Computed values

transition-state theory on r2SCAN on r2SCAN+rVV10 geometries predicts that one triplet O2 molecule in amorphous SiO2 with one OH group to six Si (modelled as Si36O75H6) (remark: not checked against measurements; the glass is a bond-switching model; the search can miss sites where the gas takes an electron or reacts; uncertain by an order of magnitude or more; a real film may be far more permeable) has a 5-cell median of log₁₀ permeability at 25 °C in the dilute limit, with permeability in mol·m/(m²·s·Pa) of -31.0, a 5-cell median of log₁₀ permeability at 200 °C in the dilute limit, with permeability in mol·m/(m²·s·Pa) of -24.9 and a 5-cell median of log₁₀ permeability at 400 °C in the dilute limit, with permeability in mol·m/(m²·s·Pa) of -21.7. r2SCAN-D4//ωB97X-D3(BJ) gives the gas-phase dissociative ionization e⁻ + CHF2CN → CF2CN + H⁺ + 2 e⁻ (parent molecule: difluoroacetonitrile) a thermochemical threshold at 0 K of 17.35 eV. HISS + transition-state theory with r2SCAN prefactors gives oxygen vacancy in amorphous indium–gallium–zinc oxide (In:Ga:Zn atomic ratio 1:3:2) (site-averaged) (remark: a learned potential made the glass; not checked against measurements) an order of magnitude (log10) of the per-second rate of the vacancy's lowest-barrier move at 100 °C, charge state +2 of 3.4, an order of magnitude (log10) of the per-second rate of the vacancy's lowest-barrier move at 250 °C, charge state +2 of 6.2 and an order of magnitude (log10) of the per-second rate of the vacancy's lowest-barrier move at 400 °C, charge state +2 of 7.7. PBEsol + Landauer transport gives the Σ61 (650)[001] symmetric tilt grain boundary in fcc Al (remark: the same calculation in r2SCAN missed its lab check) an areal resistance of 0.228 fΩ m², an average electron reflection coefficient of 24.9 % and a specific Landauer conductance (per unit area) of 1.093 ×10¹⁵ S/m². r2SCAN+rVV10 predicts that the reaction Si3H8(g) → SiH(SiH3)2* + H* (dissociative adsorption) at neighbouring atoms of two dimers in one row (bare Si and bare Si) on clean Si(001)-2×1 (2.36 nm² cell) (remark: a state with two lone dangling bonds may have a lower, spin-polarized form) has a Si–Si distance for the bond formed in the reaction, in the product of 2.34 Å and a H-Si internuclear distance across the new bond in the optimized product structure of 1.49 Å. scalar-relativistic r2SCAN gives the Sb + Sb system (two neutral atoms in free space) (lowest-energy electronic solution found, interaction potential in units of the bare nucleus–nucleus Coulomb energy) (remark: not checked against measurements) an interatomic screening function at 1.4 Å separation of 0.00203, an interatomic screening function at 1.5 Å separation of 0.00143, an interatomic screening function at 1.6 Å separation of 0.000990, an interatomic screening function at 1.8 Å separation of 0.000404, an interatomic screening function at 2 Å separation of 7.26e-05 and an interatomic screening function at 2.2 Å separation of -9.99e-05. r2SCAN+rVV10 predicts that an N atom (in C2H8NSi; bonded to 2 C and Si; accepting an H bond from O) of the adsorbed product of the step O-SiH(NMe2)2* → O-SiH2(NMe2)* + MeN=CH2 (earlier: SiH(NMe2)3 binds at O-H and loses NMe2 as HNMe2) on low-cristobalite SiO2 (101) facet terminated by single silanols at 4.9/nm² (0.61 nm⁻² coverage) (remark: the product may have lower forms) has a bond distance R(N–C) of 1.47 Å, a bond distance R(N–Si) of 1.74 Å, a H···acceptor distance of the hydrogen bond accepted from O of 1.64 Å and a height z (z = 0 at the top heavy atom of the adsorbate-free surface) of 1.7 Å. harmonic transition-state theory on optB88-vdW//rev-vdW-DF2 predicts that the bond-breaking step HCN* → CH* + nitrogen adatom on rhodium (111) with a preadsorbed CN density of 2.0 nm⁻² (A = 1.01 nm²) (remark: the same calculation in rev-vdW-DF2 missed its lab check on clean surfaces' barriers) has a log10 of the forward rate constant in s⁻¹ at 200 °C of 3.4, a log10 of the forward rate constant in s⁻¹ at 300 °C of 5.1, a log10 of the forward rate constant in s⁻¹ at 400 °C of 6.2 and a log10 kb (s⁻¹ per site, unit coverages) at 300 °C of -0.3. LC-ωPBE-D3(BJ)/SMD//B3LYP-D4 with no outer waters predicts that the aqueous conversion of [RuO(HO2)2(O2)(H2O)] (trigonal bipyramidal, triplet, ligand bound by 3 O, protonated at O ×2) to [RuO(HO2)2(O2)(H2O)2] (octahedral, triplet, ligand bound by 3 O, protonated at O ×2) (balanced by liquid water; ligand, in any protonation state: peroxide) (remark: not checked against measurements; a ligand is largely a radical, so the oxidation state is only formal) has a change in standard Gibbs free energy at 25 °C of 15.7 kJ/mol. PBE0-D3(BJ)//ωB97X-D3(BJ) predicts that the gas-phase ion-pair formation e⁻ + C2F5Cl → C2F5⁺ + Cl⁻ + e⁻ (parent molecule: chloropentafluoroethane) (remark: not checked against measurements) has a thermochemical threshold at 0 K of 9.29 eV. ωB97X-D3(BJ) predicts that gaseous SbO2Br (name: bromodioxoantimony) has a net atomic charge of antimony in the Hirshfeld scheme of 0.80 e, a net charge on each O atom from Hirshfeld population analysis of -0.39 e and a net atomic charge of bromine in the Hirshfeld scheme of -0.03 e. LAK on r2SCAN geometries predicts that a Ga atom (bonded to 4 O; 2.90 Å from the defect) at an O vacancy (charge +2; the missing O was bonded to 1 In and 2 Ga; nearest metals Ga at 2.4 Å, In at 2.5 Å, Ga at 2.9 Å, Ga at 2.9 Å and Ga at 3.3 Å) in amorphous oxide with a metal composition of In:Ga:Zn = 1:4:1 (remark: such values missed their lab check; a learned potential made the glass) has a ⁷¹Ga quadrupole coupling constant (C_Q) of -11.0 MHz. r2SCAN+rVV10 gives the etch step *OH + *OH → *O + H2O(g) (H2O forming from OH and a neighbouring OH; once the site has reacted with 2 HF) on uncovered amorphous HfO2 surface (cell area 1.19 nm²) (remark: not checked against measurements; one patch of a glass that a learned potential made; the initial surface may have a lower form) an energy barrier of 1.58 eV and a reverse barrier from the adsorbed products of 0.53 eV. DFT-r2SCAN gives the Σ5 (430)/(100)[001] asymmetric tilt grain boundary in rock-salt MgO (remark: not checked against measurements) a work of separation of 1.13 J m⁻². HSE06 ΔSCF on r2SCAN+rVV10 geometries predicts that a Br atom (in Br3Si; bonded to Si, and to Al of the surface; one of 3 alike) of reacted SiBr4 (split into Br3Si (on Al and O) and Br (on Al)) on bare α-Al2O3(0001) (coverage 0.73 per nm²) (remark: not checked against measurements; other products may be lower) has a Br 3d5/2 binding energy minus that of Br bonded to Si in gaseous SiBr4 of -1.39 eV. optB88-vdW//rev-vdW-DF2 gives CNC(CH2)NC(ads) → CH2CNC(ads) + CN(ads) on mixed-terminated (Co/Si) CoSi(100) (remark: not checked against measurements) a reaction energy for separately adsorbed reactants and products of -0.10 eV. transition-state theory on rev-vdW-DF2//r2SCAN+rVV10 predicts that MoCl5 adsorbed on a full inhibitor layer of butanethiol (bound by BuSH → C4H9S* + ½ H2; 5.6 per nm²) on clean TiN (100) facet (supercell area of 1.78 nm²) (remark: not checked against measurements; the adsorbed precursor is ionized, so this holds only at about one per cell; the reference layer relaxed to a lower form; with estimated vibrations) has an activation energy for molecular desorption from the Arrhenius equation at 400 °C of 0.62 eV, a log10(k_des/s⁻¹) for molecular desorption at 250 °C of 10.8, a log10(k_des/s⁻¹) for molecular desorption at 400 °C of 12.2 and a log10(k_des/s⁻¹) for molecular desorption at 550 °C of 13.0. transition-state theory on RPBE//r2SCAN+rVV10 gives the reaction GaCl3(g) + H* → GaCl2* + HCl(g) (exchange with a surface group; the two bonds swap partners) at a surface Ge atom next to Si on hydrogen-terminated Si(001)-2×1 surface (surface supercell of 2.36 nm²) (remark: not checked against measurements) a log10 of the number of barrier crossings per second per free site from the gas at 1 Torr, 400 °C of -7.1, a log10 of the number of barrier crossings per second per free site from the gas at 1 Torr, 600 °C of -4.9, a log10 of the number of barrier crossings per second per free site from the gas at 1 Torr, 800 °C of -3.4 and a log10 of the number of barrier crossings per second per free site from the gas at 1 Torr, 1000 °C of -2.4. HSE06 ΔSCF predicts that an O atom (bonded to 4 Al at 1.82 to 2.12 Å; 3.9 Å into the amorphous Al2O3 from the interface) in a stack of all-amorphous ZrO2-on-Al2O3 stack (remark: atoms' shifts narrowly missed their lab check; one small model of the interface; includes this model's interface dipole) has an O 1s binding energy shift relative to the average inside the amorphous ZrO2 of 1.45 eV. optB88-vdW//rev-vdW-DF2 gives an adlayer of acac on Ru(10-15) (1.69 nm² cell, acac: acetylacetonate) (remark: not checked against measurements) a ΔEf per adsorbate at θ = 0.6 nm⁻² (ref. CH4(g), H2O(g), H2(g)) of 2.74 eV, a ΔEf per adsorbate at θ = 1.2 nm⁻² (ref. CH4(g), H2O(g), H2(g)) of 2.98 eV, a ΔEf per adsorbate at θ = 1.8 nm⁻² (ref. CH4(g), H2O(g), H2(g)) of 3.03 eV, a ΔEf per adsorbate at θ = 2.4 nm⁻² (ref. CH4(g), H2O(g), H2(g)) of 3.10 eV, a ΔEf per adsorbate at θ = 3.0 nm⁻² (ref. CH4(g), H2O(g), H2(g)) of 3.47 eV and a ΔEf per adsorbate at θ = 4.1 nm⁻² (ref. CH4(g), H2O(g), H2(g)) of 3.90 eV. HSE06 on r2SCAN+rVV10 geometries predicts that Pca2₁ ZrO2 with Lu on 3.12% and Nb on 3.12% of the cation sites (no applied stress, one quasirandom Zr30LuNbO64 supercell, single-domain homogeneous reversal, Pbcm-mediated, O crossing from one side of the cation planes to the other) (remark: not checked against measurements) has a polarization switching barrier of 162.8 meV per formula unit. PBE0-D3(BJ)/SMD//B3LYP-D4 with 12 explicit outer waters predicts that the aqueous complexation reaction [Ga(H2O)6]³⁺ + C7H5O2⁻ = [Ga(C7H5O2)(H2O)5]²⁺ + H2O (ligand, in any protonation state: benzoate) (remark: the same calculation in ωB97M-V/SMD missed its lab check; the method's mean absolute error on like measurements is 2.2 log units) has a lg K for complex formation at 25 °C of 7.4. ωB97M-V/SMD//B3LYP-D4 gives the transition state in the aqueous oxidation of the Ge-Ge bond of GeH(GeH3)(SiH3)-GeH3 (a cluster model of SiGe) by HO2⁻ (3 further explicit waters, etchant at 1 mol/L, one-step oxidation; at this point: 2 Ge-O bonds form, Ge-Ge breaks and O-O breaks) (remark: probably too high, as this functional overestimates saddles with a long O-O bond) a Wiberg bond index of the Ge–Ge bond to the leaving group of 0.67, a partial charge on the central Ge from IAO population analysis of 0.01 e, an IAO partial charge of the leaving germanium atom of 0.47 e and a bond order (Wiberg) of the nascent Ge–O bond of 0.24. PBE0-D3(BJ)//ωB97X-D3(BJ) gives the gas-phase dissociative electron attachment e⁻ + PEt3 → PEt2⁻ + C2H5 (remark: not checked against measurements) a thermochemical threshold at 0 K of 2.23 eV.